Computed values

[r2SCAN] monoclinic Ca₂ScTaO₆ (No. 11): b-axis hole mass mh,b = 0.56 m₀, hole mass 19° off [101̄] = 3.3 m₀, hole mass 21° off [101] = 11 m₀
[r2SCAN] monoclinic YAl₇N₈ (No. 8): hole effective mass mh* at 12° from the (001) normal = 4.6 m₀, b-axis hole mass mh,b = 5.3 m₀, hole effective mass mh* at 12° from [100] = 14 m₀
[r2SCAN+rVV10] monoclinic CsCeVS₄ (No. 11): mh* (∥ a) = 0.67 m₀, b-axis hole mass mh,b = 17 m₀
[r2SCAN] RbTlPuF6 (P-31c): effective hole mass parallel to the ab plane = 48 m₀